Computed values

formula & symmetry & functional & electron effective mass [m0] \\
\hline
AuNbF6 & Fm-3m & GGA-PBEsol & 0.80 \\
CaHg2Zn2Se5 & I-4m2 & r²SCAN & 0.11 \\